Calculated properties

| Formula | Symmetry | System | Method | Remark | Result |
|---|---|---|---|---|---|
| HfO2 | Pca21 | Mg on Hf's site next to Ti on Hf's site, in its lowest form at each charge | DD-r2SCAN | the pair may not be bound; the supercell may bias an open shell's anisotropy; not checked against measurements | change in formation energy per unit tensile biaxial strain in the (001) plane for charge state -3 with the Fermi level at the valence band maximum -32 meV/%; slope of defect formation energy vs. tensile strain, uniaxial stress along [100], charge -3, Fermi level at the valence band edge 43 meV/% |
| abstraction by H in the gas phase, Al(CH3CH(CH3)O)(CH3)2 + H → Al(CH3CH(CH2)O)(CH3)2 + H2 | - | - | transition-state theory with Eckart tunneling on ωB97M-V//ωB97X-D3(BJ) | - | log10 k at 100 °C (high-pressure limit, k in cm³ molecule⁻¹ s⁻¹) -16.9; log10 k at 200 °C (high-pressure limit, k in cm³ molecule⁻¹ s⁻¹) -15.8; log10 k at 300 °C (high-pressure limit, k in cm³ molecule⁻¹ s⁻¹) -15.0; log10 k at 400 °C (high-pressure limit, k in cm³ molecule⁻¹ s⁻¹) -14.5 |
| Rh(CH2CHCHCH2)Cp adsorbed on Rh(211) precovered with 7.3 CO per nm² | - | 1.78 nm² cell | rev-vdW-DF2 | - | net charge of the adsorbed species by Bader analysis 0.58 e; adsorbate-induced work function change -1.00 eV; upper end of the adsorbate's harmonic vibrational spectrum 3169 cm⁻¹ |
| cubic diamond (carbon) | - | Ga_C center, charge +1, spin 1, about C3v symmetry, nucleus: C with 4 C at 1.52 to 1.55 Å, 2.34 Å from the atom with the most spin, mean of 3 alike | HSE06 | probably depends on the cell's size | isotropic ¹³C hyperfine coupling constant 5.79 MHz; dipolar ¹³C hyperfine coupling constant T (A∥ = a_iso + 2T) 2.23 MHz; integrated spin magnetization in the atom's Voronoi volume 0.031 electrons; atomic s spin population ρ_s (PAW sphere) 0.002 electrons; atomic p spin population ρ_p (PAW sphere) 0.023 electrons |
| amorphous In-Zn-O with In:Zn = 2:1 | - | In atom (bonded to 5 O; to 4 O without the defect; 2.59 Å from the defect) at an O vacancy holding two H (charge +2; as one H on metal and a hydroxyl; the missing O was bonded to 2 In and 2 Zn; nearest metals Zn at 2.2 Å, In at 2.2 Å, Zn at 2.3 Å, In at 2.6 Å and In at 2.9 Å) | r2SCAN | such values missed their lab check, which had only other elements; a learned potential made the glass; includes a lasting rearrangement of the glass | QCC C_Q for In-115 -282 MHz; quadrupole asymmetry parameter η 0.40 |
| HfZrO4 | Pc | C on O's site next to Ti on Hf's site, polar orthorhombic phase, Hf and Zr in alternate (001) planes, charge +1, spin 1/2, on the O site with 2 Hf and 1 Zr at a mean 2.11 Å, about C1 symmetry, nucleus: O with 2 Hf at 2.12 to 2.24 Å and 2 Zr at 2.15 to 2.24 Å, 4.75 Å from the atom with the most spin | HSE06 | this charge is never the stable one | isotropic hyperfine parameter a for ¹⁷O -7.60 MHz; axial component of the ¹⁷O hyperfine tensor, (A∥ − A_iso)/2 -1.36 MHz; oxygen-17 quadrupole coupling constant (QCC) -1.46 MHz; η 0.13; integrated spin magnetization in the atom's Voronoi volume 0.009 electrons; atomic s spin population ρ_s (PAW sphere) 0.001 electrons |
| amorphous phase of In-Ga-Zn-O with 2:1:3 cation stoichiometry | - | O atom (bonded to 2 In, 1 Ga and 1 Zn; 3.04 Å from the defect) at an O vacancy (charge 0; the missing O was bonded to 2 In, 1 Ga and 1 Zn; nearest metals In at 1.7 Å, Zn at 1.9 Å, Ga at 2.1 Å, In at 2.7 Å and Zn at 3.7 Å) | r2SCAN | such values missed their lab check; a learned potential made the glass | nuclear quadrupole coupling constant C_Q of ¹⁷O -3.65 MHz; quadrupole asymmetry parameter η 0.49 |
| H/Ge(111) at a coverage of one H on every top-layer Ge atom | - | etch step (*Ge)SiH2Cl + H2O(g) → *GeH + SiH2Cl(OH)(g) (H2O breaking the last Si-Ge back bond), A_cell = 1.25 nm² | r2SCAN+rVV10 | this method missed its lab check on barriers | barrier height ΔE‡ above the adsorbed pre-reaction complex 1.13 eV; barrier height relative to the separated reactants 0.94 eV; activation energy of the reverse reaction starting from the adsorbed products 1.72 eV; effective activation energy E_a,eff (largest rise from any state to any subsequent state, desorption included) 1.13 eV |
| I transfer from adsorbed SiICH3 to the Si/Ti-terminated C54-TiSi2(131) surface (unit cell with a < b < c) to give SiCH3* and I* | - | - | rev-vdW-DF2 | not checked against measurements | ΔE_rxn (species adsorbed separately) -0.92 eV |
| Ti at the Mo Σ3 (111) symmetric tilt GB with [1-10] tilt axis (bcc) | - | Mo substitutional site, 1.9 Å off the boundary plane, 1 solute/0.69 nm² | r2SCAN | this method missed its lab check | segregation energy ΔE_seg from a bulk Mo substitutional site (negative if bound) 0.12 eV |
| O vacancy with 2 N in place of 2 O beside it near the interface of monoclinic HfO2(001) on amorphous SiO2 | - | located in the monoclinic-phase HfO2, 0.2 Å off interface #1 | HSE06 | one site in one model; involves a charge at which two N have bonded as N2 or its anion; the defect moves or rebonds away from this site; includes a wider rearrangement of the stack; this method missed its lab check | Fermi level above the monoclinic HfO2 VBM at which charge states +2 and 0 have equal formation energy 2.69 eV |
| indium gallium zinc oxide | R3m, No. 160 | P_O center, 3a site, 3-fold coordinated by Ga, average neighbour distance 1.91 Å, at the chemical potentials giving the lowest formation energy, μ_P = -1.35 eV and μ_O = -3.07 eV referenced to the elements | r2SCAN with HSE06 band edges | a lower state may be missing; an unsure finite-size correction; not checked against measurements | defect formation energy at the valence band maximum (q = +6) -7.58 eV; defect formation energy at the valence band maximum (q = +5) -7.10 eV; E_form (E_F at midgap) 0.47 eV |